First-principles data

HSE06 predicts that vanadium tungsten oxide (V$_2$WO$_8$) (space group P1, triclinic) (P1 atomic arrangement with 30% mixed pairs) (remark: doubtful: it includes the strain energy of another functional's geometry) has an energy per atom referenced to the Cm-ordered phase with 20% unlike pairs of 20.19 meV/atom.